Task: estimate the PET-OMAD-S (machine-learned potential) result for Nb6RuIr in Pm-3, #200.
Answer: formation energy per atom -0.3 eV per atom

Task: estimate the LDA result for CdHg4Se2Te3 in I-4m2, #119.
Answer: formation energy per atom -0.2 eV per atom

Task: estimate the HSE06 result for BaCaRh2Ge2 in P4mm (remark: doubtful: it includes the strain energy of another functional's geometry).
Answer: formation energy per atom -0.8 eV per atom

Q: What does LDA give for SrGaP in P4/nmm, #129?
A: The formation energy per atom is -0.7 eV per atom.

Q: What does HSE06 give for Ti4SnC2Se in P-6m2, #187?
A: The formation energy per atom is -1.0 eV per atom.

In the lab, ZrC (Fm-3m) shows a formation enthalpy of -47 kcal/mol, or -1.02 eV/atom (single crystal, 298.15 K).
Task: estimate the TM result for ZrC in P6/mmm.
Answer: formation energy per atom -0.3 eV per atom

Task: estimate the OFR2 result for LaIrIn2 in Cmcm.
Answer: formation energy per atom -0.7 eV per atom

Q: What does PET-MAD-S 1.6 (machine-learned potential) give for WIrGe in F-43m, #216?
A: The formation energy per atom is 0.0 eV per atom.

Q: What does HSE06 give for InGaNSb in P2_1/m, #11 (remark: doubtful: it includes the strain energy of another functional's geometry)?
A: The formation energy per atom is 0.1 eV per atom.

Q: What does MS-B86bl give for Pd7Tl in I4/mmm, #139?
A: The formation energy per atom is -0.1 eV per atom.

Q: What does WC give for ZrNiB4 in Cmmm, #65 (remark: doubtful: it includes the strain energy of another functional's geometry)?
A: The formation energy per atom is -0.6 eV per atom.

Q: What does r²SCAN give for Sr3Ag2Sn2P4 in P-3m1, #164?
A: The formation energy per atom is -0.6 eV per atom.

Q: What does r²SCAN give for YAgSe2 in P-3m1?
A: The formation energy per atom is -1.4 eV per atom.

Task: estimate the rev-vdW-DF2 result for YAgS2 in P2/m (remark: doubtful: it includes the strain energy of another functional's geometry).
Answer: formation energy per atom -1.5 eV per atom

Task: estimate the LDA result for KRb3Br4F4 in Amm2, #38 (remark: doubtful: it includes the strain energy of another functional's geometry).
Answer: formation energy per atom -2.1 eV per atom

Task: estimate the MACE-MPA-0 (machine-learned potential) result for MoWAl in Fmm2.
Answer: formation energy per atom -0.1 eV per atom

Task: estimate the HSE06 result for NbCoCuAl in F-43m, #216 (remark: doubtful: it includes the strain energy of another functional's geometry).
Answer: formation energy per atom -0.2 eV per atom

Q: What does r²SCAN+rVV10 give for Al2Ga2SnSb2Te in C2, #5 (remark: doubtful: it includes the strain energy of another functional's geometry)?
A: The formation energy per atom is -0.2 eV per atom.

Task: estimate the r²SCAN result for LaPdMgGa2 in F222, #22.
Answer: formation energy per atom -0.7 eV per atom

Q: What does LDA give for InAu2Sb in R-3m, #166 (remark: doubtful: it relaxed to a cell whose proportions differ from the given one's by over 8%)?
A: The formation energy per atom is 0.0 eV per atom.

Task: estimate the r²SCAN result for Ta3Pb in P4/mmm, #123.
Answer: formation energy per atom 0.2 eV per atom

Q: What does PBEsol give for MgCd2Hg2S5 in R3m, #160?
A: The formation energy per atom is -0.6 eV per atom.

Task: estimate the PBEsol result for MgSn2Zn2O5 in R3m, #160.
Answer: formation energy per atom -1.4 eV per atom

Task: estimate the HSE06 result for Mg3Zn4S7 in R3m, #160.
Answer: formation energy per atom -1.2 eV per atom

Task: estimate the r²SCAN+SOC result for CaLa2Zn in P4/mmm, #123.
Answer: formation energy per atom -0.1 eV per atom

Task: estimate the r²SCAN result for Ca2SnGeSe4 in P2/m, #10.
Answer: formation energy per atom -1.2 eV per atom

Q: What does HSE06 give for GdKO2 in R-3m?
A: The formation energy per atom is -2.5 eV per atom.

Task: estimate the r²SCAN result for Pb2ZnSSe2 in P-3m1.
Answer: formation energy per atom -0.6 eV per atom

Q: What does LDA give for SrV2O6 in C2/m (remark: doubtful: it includes the strain energy of another functional's geometry)?
A: The formation energy per atom is -2.9 eV per atom.

Task: estimate the HSE06 result for CdGaF6 in R-3, #148 (remark: doubtful: it includes the strain energy of another functional's geometry).
Answer: formation energy per atom -2.0 eV per atom

Q: What does rev-vdW-DF2 give for ZnFe7N2 in I4/mmm, #139 (remark: doubtful: it includes the strain energy of another functional's geometry)?
A: The formation energy per atom is 0.0 eV per atom.

Task: estimate the r²SCAN+D3(BJ) result for CsRbAg2Te2 in P-3m1, #164.
Answer: formation energy per atom -0.8 eV per atom